Simulation summary

compound  space group  case  method  remark  ¹¹¹Cd isotropic hyperfine coupling constant [MHz]  axial hyperfine parameter b of ¹¹¹Cd (defined by A∥ = a + 2b) [MHz]
wurtzite GaN  P6_3mc  iron–cadmium complex (Fe_Ga–Cd_Ga), charge -1, spin 5/2, about Cs symmetry, nucleus: Cd with 4 N at 2.17 to 2.19 Å, part of the defect, 3.19 Å from the atom with the most spin  HSE06  the isotropic part lacks core polarization  -3.36  -1.67